Calculated properties

Compound & System & Theory & Remark & Result \\
\hline
amorphous InGaZnO4 of low density (4.75 g/cm³) & O atom (bonded to 2 Ga and 1 Zn at 1.81 to 1.93 Å), defect-free, quenched sample 1 & r2SCAN & such values missed their lab check; a learned potential made the glass & ¹⁷O quadrupolar coupling constant C_Q 5.11 MHz; asymmetry parameter of the nuclear quadrupole interaction 0.28 \\
densified amorphous SiO2 & one triplet O2 molecule, at one cell's lowest site, centred 2.8 Å from the nearest atom of the undisturbed glass, closest contact O to O 2.69 Å, at rest & r2SCAN+rVV10 & the glass is a bond-switching model; the search can miss sites where the gas takes an electron or reacts & largest harmonic wavenumber of the guest species with the host immobilized 1630 cm⁻¹; rigid-host harmonic frequency ω of guest mode 2 (in descending order of frequency) 180 cm⁻¹; harmonic vibrational frequency of the guest's 3rd highest mode with the glass atoms frozen 150 cm⁻¹; rigid-host harmonic frequency ω of guest mode 4 (in descending order of frequency) 130 cm⁻¹; rigid-host harmonic frequency ω of guest mode 5 (in descending order of frequency) 80 cm⁻¹; rigid-host harmonic frequency ω of guest mode 6 (in descending order of frequency) 40 cm⁻¹ \\